First-principles data

AsCu2NiS4 (No. 121) by r²SCAN -> lattice parameter a 5.242 Å, c-axis lattice parameter 10.36 Å
PbSSeSr (No. 160) by HSE06 -> lattice parameter a 4.326 Å, c-axis lattice parameter 21.27 Å, mass per unit volume 5.867 g/cm3, average nearest-neighbor distance 3.031 Å, average distance d_avg from Se to the 6 nearest atoms 3.100 Å